DFT results

OsAsTe (space group P2$_{1}$/c, No. 14) by r2SCAN → density 10.83 g/cm³, energy above competing phases 143 meV/atom, cohesive energy 4.55 eV/atom; vs expt.: density 10.99 g/cm³ (arsenopyrite type, 298 K, X-ray density)
Sc$_{2}$V$_{4}$O$_{9}$ (01$\bar{1}$2) (space group P$\bar{3}$c1, No. 165) by r2SCAN → ionization energy 3.62 eV
cubic K$_{2}$LiAlF$_{6}$ (space group Fm$\bar{3}$m, No. 225) by G0W0 from r²SCAN → calculated least direct gap by G0W0 with spin-orbit coupling 13.03 eV, calculated excess of the least direct gap over the band gap by G0W0 with spin-orbit coupling 0.00 eV
manganese distannide (101) (space group I4/mcm, No. 140) by r2SCAN → surface energy 0.71 J/m2
CaCu$_{3}$Co$_{4}$O$_{12}$ (space group Im$\bar{3}$, No. 204) by r2SCAN → bulk modulus 231 GPa
IrGe$_{2}$ (space group Fm$\bar{3}$m, No. 225) by the RPA on a second structure type (on r²SCAN's orbitals) → relative energy of the rutile form by the RPA 72 meV per atom, absolute RPA energy difference from the rutile form 72 meV per atom
tetragonal barium molybdate, gap: HSE06 by the Bethe-Salpeter equation (on r²SCAN's bands, from HSE06's gap) → photon energy of the first bright exciton (counted from HSE06's gap) 3.77 eV
α-Al2O3 (space group R-3c) by derived from DFT (r²SCAN) → band gap of the r2SCAN run from which G0W0 starts 7.14 eV